First-principles data

At the DFT-PBEsol level, the band of the bend of SH bonded to Ge (one mode per cell) at the reacting site after the step H2S(g) → SH* + H* (at two bonded surface atoms (bare Ge and bare Ge)) on otherwise H-terminated Ge(110) (A_cell = 1.4 nm²) (remark: not checked against measurements; the product may have lower forms) shows a surface-normal component of the infrared intensity per cell of 0.2 km/mol. According to r²SCAN+rVV10, SiH2(NEt2)2 adsorbed on hydroxylated β-Ga2O3(010), with 5.8 terminal OH and 5.8 bridging OH per nm² (coverage 0.49 per nm², reacted: split into SiC8H21N2 (on O) and H (on Ga), 1 Si-H bond opened) (remark: not checked against measurements; other products may be lower) has a reactive adsorption energy relative to the gas-phase molecule (negative = exothermic) of -1.42 eV. According to DFT-HSE06, interstitial Mo in zinc-blende GaAs (F-43m) (in its lowest form at each charge) has a diagonal component of the isotropic elastic dipole tensor, P11 = P22 = P33 (charge state 0, positive for lattice expansion) of 2.8 eV. At the HSE06-D3(BJ)//r²SCAN+rVV10 level, the reaction Sc(NH2)* + 2 F* → Sc vacancy + ScF2(NH2)(g) at a top Sc atom (originally bonded to 5 F) on ScF3(100), fivefold site (A = 1.62 nm² per surface cell) (remark: not checked against measurements; includes a rearrangement of the surface; the vacancy's form may be peculiar to r2SCAN+rVV10) shows an etch product desorption energy of 6.03 eV. At the r²SCAN on r²SCAN+rVV10 geometries level, a surface O atom (bonded to H and Si, and to Hf of the adsorbate; level with the adsorbate-free surface's top heavy atom; one of 2 alike) beside intact adsorbed HfCl4 on OH-terminated Si(111) (one OH per surface Si atom) (adsorbate coverage of 0.87 per nm²) (remark: an idealized termination) shows an O Bader charge (ground state) of -1.48 e and a Bader charge of O with the core hole (hole charge included) of -1.09 e. According to DFT-HSE06, K on Y's site in YAl3N4 (Cm) (an ordered alloy) (remark: this charge state isn't settled) has a d_min(K–N), q = 0 of 2.28 Å, a potassium displacement from the lattice site in the 0 charge state of 0.26 Å, a d_min(K–N), q = -1 of 2.27 Å, a potassium displacement from the lattice site in the -1 charge state of 0.21 Å, a d_min(K–N), q = -2 of 2.33 Å and a potassium displacement from the lattice site in the -2 charge state of 0.09 Å. At the ωB97X-D3(BJ) level, the transition state for the gas-phase ligand-exchange reaction MoI4 + BCl3 → MoClI3 + BCl2I (triplet PES, step 2/2) shows a modulus of the imaginary frequency ω‡ of 145 cm-1, an overall charge on the first reactant's atoms by Hirshfeld (stockholder) partitioning of 0.11 e and a net spin population on the first reactant fragment of 1.94. According to r²SCAN+rVV10, the reaction O-AlBr2* + NH3 → O-AlBr(NH2)* + HBr (co-reactant's ligand exchange; following O-H* + AlBr3 → O-AlBr2* + HBr; the grafted Al is bonded to one O and one OH of the surface) on α-cristobalite SiO2(101) surface with 4.9 single silanol groups/nm² (lateral cell size 1.63 nm²) has a slab HOMO energy vs. vacuum before reaction of -7.83 eV and a position of the initial slab's lowest empty electronic state relative to E_vac of -1.95 eV. According to DD-PBE0 on HSE06 geometries, a substitutional ruthenium impurity at the tin site in rutile tin dioxide (P4_2/mnm) (charge +1, spin 3/2, about D2h symmetry, nucleus: O with 3 Sn at 2.04 to 2.08 Å, 3.79 Å from the atom with the most spin, mean of 4 alike) has a ¹⁷O hyperfine coupling (Axx + Ayy + Azz)/3 of -2.41 MHz, a uniaxial hyperfine constant b of the oxygen-17 nucleus (A∥ = a + 2b) of -0.58 MHz, a ¹⁷O quadrupole coupling constant of 6.72 MHz and a Voronoi atomic spin population ρ of 0.013 electrons. According to DD-PBE0 on HSE06 geometries, a substitutional scandium impurity at the zirconium site neighboring a substitutional lanthanum impurity at the zirconium site in baddeleyite (zirconia) (charge -1, spin 1/2, about C1 symmetry, nucleus: Sc with 7 O at 2.03 to 2.66 Å, part of the defect, 2.04 Å from the atom with the most spin) (remark: this charge is never the stable one) has a Voronoi atomic spin population ρ of -0.011 electrons. According to r²SCAN with a full core hole, an O atom (neighbours Ga at 1.91 Å (which has 4 O), Zn at 2.00 Å (4 O), Zn at 2.00 Å (4 O), Zn at 2.04 Å (4 O)) in amorphous GaZnO_x (Ga/Zn = 1/2) (pristine, quenched model 5, 1 eV broadening, energies calibrated against the measured ZnO peak) (remark: not checked against measurements; a learned potential made the glass) has a peak absorption cross section at the oxygen K edge (1st peak out of 2) of 1.18 Mb and an O K-edge XANES peak height (absolute cross section, 2nd of 2 peaks) of 0.93 Mb. According to DFT-HSE06, interstitial H in alpha-NbO2 (I41/a) (remark: a lower state may be missing; a further charge may be stable; not checked against measurements) has a highest stable defect charge state of 1 e and a lowest stable defect charge state of 0.00 e. At the RPBE//r²SCAN+rVV10 level, the etch step (*As)(*Br)GaBr2 → the surface without it + GaBr3(g) (GaBr3 leaving; once the site has reacted with 3 Br2) on bare In0.5Ga0.5As(110) (1.46 nm² cell) (remark: not checked against measurements; no saddle was found; the alloy is an ordered stand-in) shows an energy barrier of -0.24 eV and an overall barrier height (greatest energy of any state above any preceding one, desorption steps included) of 0.00 eV. At the ωB97X-D3(BJ) level, gaseous Ru(vtms)(CO)4⁻ (doublet, anion of: tetracarbonyl(vinyltrimethylsilane)ruthenium) shows a minimum Hirshfeld spin population of an individual coordinated CO of 0.03 and a highest CO ligand spin population (Hirshfeld) of 0.60. According to r²SCAN on r²SCAN+rVV10 geometries, a surface Ru atom (bonded to O and 9 Ru, and to Pt of the adsorbate; 1.1 Å below the adsorbate-free surface's top heavy atom; one of 3 alike) beside intact adsorbed Pt(MeCp)Me3 on O-precovered Ru(0001) (0.25 ML, hcp sites, 2×2) (adsorbate coverage of 0.99 per nm²) (remark: partly dissociated, with a bond stretched by over 18%) has a Ru Bader charge (ground state) of 0.29 e, a Bader charge of Ru with the core hole (hole charge included) of -0.04 e and a full span of initial-state Ru 3d5/2 XPS shifts within the set of like atoms (highest − lowest) of 0.08 eV. According to harmonic transition-state theory on rev-vdW-DF2, SiFN(CH3)2(ads) → SiN(CH3)2(ads) + F(ads) on CoSi2(110) with mixed Co/Si termination (remark: this method missed its lab check on barriers) has a common logarithm of the rate constant of the back reaction in s⁻¹ per site, at 300 °C and unit coverages of 5.0.